We ran r2SCAN+SOC on NiAu5 (P4/mmm) (with the lattice vectors of Pt5Ni) and found that its density of states within about 0.2 eV of the Fermi energy is 0.397 states/eV per atom.